Calculated properties

Compound; Symmetry; Case; Theory; Result
Bi₂O₂S; C2/c; -; r²SCAN; ρ_calc 7.93 g/cm3
HfPd₅Au₆; Immm; -; r²SCAN; "interband part of Im ε(ω) at a photon energy of 3 eV 13; interband part of Im ε(ω) at a photon energy of 5 eV 6.2"
perovskite BaZrS3; Pnma; -; r2SCAN+rVV10; "Vzz(Ba) 4.10 ×10²¹ V/m²; quadrupole asymmetry parameter for barium 0.86; magnitude of CQ(Ba) 23.4 MHz; maximum barium nuclear quadrupole resonance (NQR) frequency 13.0 MHz; Vzz(Zr) 0.65 ×10²¹ V/m²; quadrupole asymmetry parameter for zirconium 0.38"
Ni2IrSb6; P-31m; 193Ir Mössbauer spectrum; r²SCAN; Ir Mössbauer isomer shift with respect to iridium metal -0.59 mm/s
Mg14NbSb; Amm2; -; r²SCAN; "minimum Mg–Mg interatomic distance 3.06 Å; nearest-neighbour Mg–Nb distance 3.10 Å; nearest-neighbour Nb–Sb distance 3.12 Å"
Mn₂CoRu; Imm2; -; r²SCAN; electronic DOS at the Fermi energy 0.44 per eV per atom
Sr₂Ca₃Ag₄; P2₁/c; -; r²SCAN; "minimum Ag–Ag interatomic distance 2.84 Å; nearest-neighbour Ca–Ag distance 3.12 Å; nearest-neighbour Sr–Ag distance 3.39 Å"
EuCu₅; P6/mmm; -; r²SCAN; "Eu 5d partial density of states at the Fermi level per eV per Eu atom 0.73; Eu 4f partial density of states at the Fermi level per eV per Eu atom 0.78; Cu 3d partial density of states at the Fermi level per eV per Cu atom 0.11"
K₂PdAs₂; Cmcm; -; r2SCAN+rVV10; "As 4p orbital occupancy per atom 3.9; occupied As 4p band centre relative to the VBM -2.60 eV"
SrGa₂NpBr₈; P2/m; -; r2SCAN+rVV10; "effective mass of electrons in the [101] direction 9.0 m_0; electron effective mass at 3° from [10−1] 43 m_0"
SrZrPt2Zn2; P-3m1; -; r²SCAN; "CIELAB lightness L* 80; color coordinate a* 0.00; color parameter b* 9; chroma (C*ab) 9"
La₆Co₁₃Sb; I4/mcm; -; r²SCAN; "Vzz(Sb) -0.28 ×10²¹ V/m²; quadrupole asymmetry parameter for antimony 0.00; magnitude of CQ(Sb) 3.73 MHz; maximum antimony nuclear quadrupole resonance (NQR) frequency 1.12 MHz"
Ca₃Ag₂AuIn₃; P-62m; -; r²SCAN; "⟨q_Bader⟩(Ca) 1.38 e; ⟨q_Bader⟩(Ag) -1.11 e; ⟨q_Bader⟩(Au) -1.32 e; ⟨q_Bader⟩(In) -0.20 e"
CsCaTiCl6; C2; -; r2SCAN+U+rVV10; "Vzz(Cs) -6.09 ×10²¹ V/m²; quadrupole asymmetry parameter for cesium 0.07; magnitude of CQ(Cs) 0.505 MHz; maximum cesium nuclear quadrupole resonance (NQR) frequency 0.108 MHz; Vzz(Ca) 0.99 ×10²¹ V/m²; quadrupole asymmetry parameter for calcium 0.18"
La₈AsP₃S₄; R-3m; -; r2SCAN+rVV10; "unscreened free-carrier plasma energy ħω_p 4.15 eV; lowest volume plasmon energy Ep 1.56 eV; width of the transparency window above the plasmon 0.51 eV; solar-weighted absorptance of an optically thick sample 55 %; visible light transmittance of a 10 nm film 72 %; width of the photon-energy range with hyperbolic dispersion 0.00 eV"
Ni₂Mn₃Cr(PO₄)₆; P1; -; r2SCAN+U; "electron effective mass at 2° from [11−1] 0.71 m_0; effective mass of electrons in the [1−11] direction 1.3 m_0"
LiBa₃RhO₆; C2/c; -; r²SCAN; "Vzz(Li) -0.17 ×10²¹ V/m²; quadrupole asymmetry parameter for lithium 0.68; magnitude of CQ(Li) 0.165 MHz; maximum lithium nuclear quadrupole resonance (NQR) frequency 0.088 MHz; Vzz(Rh) 13.1 ×10²¹ V/m²; quadrupole asymmetry parameter for rhodium 0.17"
Rb₂AgPS₄; P-1; -; r2SCAN + SOC; "valence-band spin-splitting energy 0.00 meV; valence-band linear Rashba/Dresselhaus spin-splitting coefficient 0.00 eV Å; conduction-band spin splitting 0.00 meV; spin-splitting parameter α of the conduction band 0.00 eV Å"
Mg₂Ir₅B₂As; P4/mbm; -; r²SCAN; "CIELAB lightness L* 74; color coordinate a* 1; color parameter b* -2; chroma (C*ab) 2"
Y₈GeAs₄S₃; R-3m; -; r²SCAN; "Vzz(Ge) -0.72 ×10²¹ V/m²; quadrupole asymmetry parameter for germanium 0.00; magnitude of CQ(Ge) 3.39 MHz; maximum germanium nuclear quadrupole resonance (NQR) frequency 0.565 MHz; Vzz(S) 1.34 ×10²¹ V/m²; quadrupole asymmetry parameter for sulfur 0.10"
Sc5Cu2Al4; Pbam; -; r²SCAN; electronic DOS at the Fermi energy 0.58 per eV per atom
Mg₂PtGa₆; C2/m; -; r²SCAN; "unscreened free-carrier plasma energy ħω_p 6.11 eV; unscreened plasma energy (minimum over polarisation directions) 5.26 eV; lowest volume plasmon energy Ep 14.66 eV; plasmonic FOM (−Re ε/Im ε) at 633 nm 0.47; solar-weighted absorptance of an optically thick sample 28 %; visible light transmittance of a 10 nm film 15 %"
C₃₆H₃₀Cl₆Te₃; R-3; -; r2SCAN+rVV10; "⟨q_Bader⟩(C) -0.09 e; ⟨q_Bader⟩(H) 0.08 e; ⟨q_Bader⟩(Te) 1.49 e; ⟨q_Bader⟩(Cl) -0.59 e"
Mn₇SnN₂; P4/mmm; -; r²SCAN; "N 2p orbital occupancy per atom 4.4; occupied N 2p band centre relative to EF -6.06 eV"